{"compound": "Rb2NaTlI4", "space_group": "No. 10", "method": "r²SCAN", "formation energy [eV/atom]": -1.5}
{"compound": "Rb3KH4", "space_group": "No. 221", "method": "rev-vdW-DF2", "formation energy [eV/atom]": -0.1}
{"compound": "TaMoRu3Pt3", "space_group": "No. 187", "method": "r2SCAN+D3(BJ)", "formation energy [eV/atom]": -0.4}
{"compound": "Mg2CdZnTe4", "space_group": "No. 121", "method": "r2SCAN+rVV10", "remark": "doubtful: it includes the strain energy of another functional's geometry", "formation energy [eV/atom]": -0.8}
{"compound": "Ba3SrCa2F6", "space_group": "No. 12", "method": "r²SCAN", "formation energy [eV/atom]": -3.1}
{"compound": "MgSi4", "space_group": "No. 87", "method": "BLYP", "formation energy [eV/atom]": 0.5}
{"compound": "ZnHg4S2Te3", "space_group": "No. 160", "method": "LDA", "formation energy [eV/atom]": -0.2}
{"compound": "Cd3SbClI2", "space_group": "No. 6", "method": "r²SCAN", "formation energy [eV/atom]": -0.7}
{"compound": "Mg3YPd4", "space_group": "No. 123", "method": "PET-OMAD-S (machine-learned potential)", "formation energy [eV/atom]": -0.7}
{"compound": "Lu2Se3", "space_group": "No. 167", "method": "MACE-MPA-0+D3(BJ) (machine-learned potential)", "formation energy [eV/atom]": -1.9}
{"compound": "Th2P2Se", "space_group": "No. 164", "method": "LDA+SOC", "formation energy [eV/atom]": -1.3}
{"compound": "Ta3NbN2", "space_group": "No. 156", "method": "PBEsol", "formation energy [eV/atom]": -0.9}